PbSnHgTe3 in Imm2 by DFT (PBEsol) -> volume 30.2 Å³/atom